| Crystal | Theory | Remark | Segregation energy from the energetically most favorable site in bulk iridium (negative if exothermic) [eV] |
|---|---|---|---|
| C diffusion along the Σ3 (112)[1-10] symmetric tilt grain boundary in fcc Ir | r2SCAN | this method missed its lab check | -1.06 |